Computed values

[PBEsol ΔSCF on r2SCAN+rVV10 geometries] uncovered (0001) face of cobalt, surface Co atom (bonded to 9 Co; level with the surface's top heavy atom; one of 16 alike) (remark: its calibration, in a metal, may not carry over; about the mean of a spin-split line): binding energy of the Co 2p3/2 photoemission line (zero at the Fermi level, calibrated using one measured line) = 778.17 eV
[r2SCAN ΔSCF on r2SCAN+rVV10 geometries] clean CoSi2(111) surface with Si–Co–Si trilayer termination, surface Co atom (bonded to 7 Si, and to Sn of the adsorbate; 0.4 Å below the adsorbate-free surface's top heavy atom) beside reacted Sn(NMe2)4 (split into C6H18N3Sn (on Co and Si) and C2H6N (on Si)), coverage 0.91 per nm² (remark: its lab check passed, but had no case like this; its calibration, in a metal, may not carry over; other products may be lower): binding energy of the Co 2p3/2 photoemission line (zero at the Fermi level, calibrated using one measured line) = 778.33 eV
[PBEsol ΔSCF on r2SCAN+rVV10 geometries] uncovered (111) face of iridium, Co atom (in C5H5Co; bonded to 5 C, and to 3 Ir of the surface) of reacted CoCp(CO)2 (split into C5H5Co (on Ir) and 2 × CO (on Ir)), coverage 0.98 per nm² (remark: its lab check passed, but had no case like this; its calibration, in a metal, may not carry over; other products may be lower; less sure for a transition metal in a compound): binding energy of the Co 2p3/2 photoemission line (zero at the Fermi level, calibrated using one measured line) = 778.46 eV